Simulation summary

La2PtC [Cmcm, orthorhombic] by r2SCAN meta-GGA => ρ 8.73 g/cc, formation energy ΔE_cp relative to the most competing phases 177 meV/atom, energy of cohesion 5.90 eV/atom, DOS(E_F) 0.19 per eV per atom
NaLiSnTe2 [Pnma, orthorhombic] by r²SCAN+rVV10 => ρ 4.64 g/cc, formation energy ΔE_cp relative to the most competing phases 49 meV/atom, energy of cohesion 3.00 eV/atom
perovskite ThTaN3 by r2SCAN meta-GGA => ρ 11.42 g/cc, formation energy ΔE_cp relative to the most competing phases 227 meV/atom, energy of cohesion 7.14 eV/atom
rocksalt MnO by r2SCAN meta-GGA => ρ 5.48 g/cc, formation energy ΔE_cp relative to the most competing phases 37 meV/atom, energy of cohesion 4.91 eV/atom; vs experiment: density = 5.364 g/cm³ (manganosite), cohesive energy = 4.74 eV per atom (NaCl type)
TiO2 [Fd-3m, cubic] by r2SCAN meta-GGA => ρ 3.63 g/cc, formation energy ΔE_cp relative to the most competing phases 198 meV/atom, energy of cohesion 6.58 eV/atom; vs experiment: TiO2 (phase not stated): density = 4 g/cm³; TiO2 (rutile, P42/mnm): cohesive energy = 6.63 eV per atom
MnRhP [P-62m] by r2SCAN meta-GGA => ρ 7.78 g/cc, formation energy ΔE_cp relative to the most competing phases 7 meV/atom, energy of cohesion 4.76 eV/atom, DOS(E_F) 0.27 per eV per atom
Cd3In3As2PSe3 [Cm, monoclinic] by r2SCAN meta-GGA => ρ 5.40 g/cc, formation energy ΔE_cp relative to the most competing phases 16 meV/atom, energy of cohesion 2.82 eV/atom
Lu2Pt2O7 [Fd-3m, cubic] by r2SCAN meta-GGA => ρ 11.05 g/cc, formation energy ΔE_cp relative to the most competing phases -129 meV/atom, energy of cohesion 5.85 eV/atom
BaPdSnS4 [I4/mcm, tetragonal] by r2SCAN meta-GGA => ρ 4.26 g/cc, formation energy ΔE_cp relative to the most competing phases -5 meV/atom, energy of cohesion 4.12 eV/atom
karrooite (MgTi2O5) [Cmcm, orthorhombic] by GGA-PBEsol => ρ 3.67 g/cc, formation energy ΔE_cp relative to the most competing phases -2 meV/atom; vs experiment: density = 3.58 g/cm³
HfZr4C4 [I4/m, tetragonal] by r2SCAN meta-GGA => ρ 7.54 g/cc, formation energy ΔE_cp relative to the most competing phases 37 meV/atom, energy of cohesion 7.56 eV/atom, DOS(E_F) 0.24 per eV per atom
IrSe2 [Pa-3] by r2SCAN meta-GGA => ρ 10.49 g/cc, formation energy ΔE_cp relative to the most competing phases 130 meV/atom, energy of cohesion 4.35 eV/atom, DOS(E_F) 0.93 per eV per atom
CoNiSi2 [P21, monoclinic] by r2SCAN meta-GGA => ρ 6.70 g/cc, formation energy ΔE_cp relative to the most competing phases 31 meV/atom, energy of cohesion 5.12 eV/atom, DOS(E_F) 0.36 per eV per atom
Co2IrPd5Pt2 [P4/mmm, tetragonal] by r2SCAN meta-GGA => ρ 14.34 g/cc, energy of cohesion 4.84 eV/atom, DOS(E_F) 1.13 per eV per atom
Na2Pt3P [R-3m] by r2SCAN meta-GGA => ρ 11.25 g/cc, formation energy ΔE_cp relative to the most competing phases 9 meV/atom, energy of cohesion 4.34 eV/atom, DOS(E_F) 0.28 per eV per atom
Mg8TiHg6Zn [Pmm2, orthorhombic] by r2SCAN meta-GGA => ρ 7.88 g/cc, energy of cohesion 1.56 eV/atom, DOS(E_F) 0.34 per eV per atom
MgZrTa2N4 [P-3m1, trigonal] by r2SCAN meta-GGA => ρ 10.27 g/cc, formation energy ΔE_cp relative to the most competing phases 69 meV/atom, energy of cohesion 6.78 eV/atom, DOS(E_F) 0.07 per eV per atom
CdSe2 [P-421m, tetragonal] by r²SCAN+rVV10 => ρ 5.88 g/cc, formation energy ΔE_cp relative to the most competing phases 83 meV/atom, energy of cohesion 2.65 eV/atom
Cs9AsTe3 [Pm-3m, cubic] by r²SCAN+rVV10 => ρ 4.04 g/cc, formation energy ΔE_cp relative to the most competing phases 14 meV/atom, energy of cohesion 2.35 eV/atom
BaPtSi [P213, cubic] by r2SCAN meta-GGA => ρ 8.04 g/cc, formation energy ΔE_cp relative to the most competing phases -170 meV/atom, energy of cohesion 5.21 eV/atom, DOS(E_F) 0.21 per eV per atom
KMnS2 [P-1] by r2SCAN meta-GGA => ρ 2.99 g/cc, energy of cohesion 3.64 eV/atom
SrRhZn [P4/nmm, tetragonal] by r²SCAN+rVV10 => ρ 6.49 g/cc, formation energy ΔE_cp relative to the most competing phases 76 meV/atom, energy of cohesion 3.47 eV/atom, DOS(E_F) 0.51 per eV per atom
Fr2SrF4 [Pbam, orthorhombic] by r²SCAN+rVV10 => ρ 5.94 g/cc, formation energy ΔE_cp relative to the most competing phases 52 meV/atom
RbNa2BiTe3 [P213, cubic] by r²SCAN+rVV10 => ρ 4.89 g/cc, formation energy ΔE_cp relative to the most competing phases 46 meV/atom, energy of cohesion 2.72 eV/atom
Pd2CuAg [P4/mmm, tetragonal] by r2SCAN meta-GGA => ρ 10.89 g/cc, formation energy ΔE_cp relative to the most competing phases 14 meV/atom, energy of cohesion 3.82 eV/atom, DOS(E_F) 0.46 per eV per atom
(NH4)3NaSn4F12 [P1, triclinic] by r2SCAN meta-GGA => ρ 3.24 g/cc, formation energy ΔE_cp relative to the most competing phases 8 meV/atom, energy of cohesion 3.72 eV/atom
K2La3Co8Ge8 [I4/mmm, tetragonal] by r²SCAN+rVV10 => ρ 6.59 g/cc, formation energy ΔE_cp relative to the most competing phases 57 meV/atom, energy of cohesion 4.53 eV/atom, DOS(E_F) 0.55 per eV per atom
GaAlS3 [R3m, rhombohedral] by r²SCAN+rVV10 => ρ 3.28 g/cc, formation energy ΔE_cp relative to the most competing phases 6 meV/atom, energy of cohesion 4.24 eV/atom
BaAuC6 [Immm, orthorhombic] by r²SCAN+rVV10 => ρ 5.48 g/cc, formation energy ΔE_cp relative to the most competing phases 23 meV/atom, energy of cohesion 6.74 eV/atom, DOS(E_F) 0.23 per eV per atom
Cu2WO4 [C2/c] by r2SCAN meta-GGA => ρ 7.27 g/cc, formation energy ΔE_cp relative to the most competing phases 62 meV/atom, energy of cohesion 5.35 eV/atom
Fe4CoAs4 [I4/m, tetragonal] by r2SCAN meta-GGA => ρ 7.20 g/cc, energy of cohesion 3.92 eV/atom, DOS(E_F) 0.396 per eV per atom
CsAg2Te2 [P-1, triclinic] by r2SCAN meta-GGA => ρ 5.74 g/cc, formation energy ΔE_cp relative to the most competing phases 17 meV/atom